Y₃SbSe₆ (#36) by r2SCAN+rVV10 (remark: has imaginary modes; without LO-TO splitting) -> top zone-centre optical mode 214 cm⁻¹
silver magnesium gallium fluoride (AgMgGaF₆) (#163), absolute temperature 300 K by DFT-r2SCAN -> v_median of heat carriers along the axis of largest κ 1.6 km/s, median lifetime of heat-carrying phonons along the direction of highest thermal conductivity 4.2 ps